CaAc2Ge2 (P4/mbm)
functional: r2SCAN+rVV10
compression modulus: 54 GPa

trigonal CrTiO4(SO4) (No. 143)
functional: r2SCAN+U
compression modulus: 24 GPa

trigonal hafnium titanium telluride (HfTi4Te10) (No. 164)
functional: r2SCAN+rVV10
compression modulus: 30 GPa

tetragonal CuHg2BSe4 (No. 82)
functional: r2SCAN+rVV10
compression modulus: 71 GPa

Heusler Pd2MnSb (No. 225)
functional: r²SCAN
compression modulus: 133 GPa

orthorhombic magnesium cobalt manganese oxide (MgCo2Mn2O8) (No. 44)
functional: r2SCAN+U
compression modulus: 160 GPa

triclinic strontium copper oxide (Sr16Cu8O23) (No. 2)
functional: r2SCAN+U
compression modulus: 102 GPa

Cu2ZnSiTeSe3 (P1)
functional: r2SCAN+rVV10
compression modulus: 70 GPa

MgAuZn (Pnma)
functional: r²SCAN
compression modulus: 79 GPa

double perovskite Ca2MnWO6
functional: r2SCAN+U
compression modulus: 145 GPa

orthorhombic titanium iridium silicide (TiIrSi) (No. 62)
functional: r²SCAN
compression modulus: 226 GPa

monoclinic Ge4SiTe6 (No. 9)
functional: r2SCAN+rVV10
compression modulus: 18 GPa